First-principles data

According to r²SCAN+rVV10, Tm₂Te₅ (Cmcm) has a L* of 68, an a* value of 20, a b* of 11 and a chroma (C*ab) of 23. According to r²SCAN+U+rVV10, Sr2CaBi2Cu2O8 (Ccc2) has a magnitude of CQ(Ca) of 1.31 MHz, a Ca NQR frequency ν_NQR (highest line) of 0.280 MHz, a bismuth electric field gradient (Vzz) of -79.5 ×10²¹ V/m², an EFG asymmetry parameter η at the Bi site of 0.37, a magnitude of CQ(Bi) of 811 MHz and a Bi NQR frequency ν_NQR (highest line) of 134 MHz. According to r²SCAN+rVV10, KAs (P2₁2₁2₁) has a linear pressure coefficient of Eg of 57.1 meV/GPa, a calculated dE_g/d ln V of -1.14 eV, a calculated derivative of the smallest direct gap with respect to ln V of -1.14 eV and a bulk modulus B of 20.0 GPa. According to r²SCAN, CaCuAu₄Al₂ (R-3m) has a shear modulus of 29.8 GPa, an E-modulus of 80.3 GPa, a lateral contraction ratio ν of 0.35, a theoretical density of 10.7 g cm⁻³, a bulk modulus B of 79.9 GPa and an AU of 1.9.